Calculated properties

crystal & symmetry & functional & decrease in the HSE06 bandgap on including SOC [eV] \\
\hline
Sn$_{4}$Bi$_{2}$Se$_{7}$ & C2/m, No. 12 & HSE06 with spin-orbit coupling & 0.00 \\
HfBeTe & Cmcm, No. 63 & HSE06 with spin-orbit coupling & 0.00 \\
Bi$_{10}$Se$_{3}$ & R$\bar{3}$m, No. 166 & HSE06 with spin-orbit coupling & 0.00 \\
BiAu & P6$_{3}$/mmc, No. 194 & HSE06 with spin-orbit coupling & 0.00 \\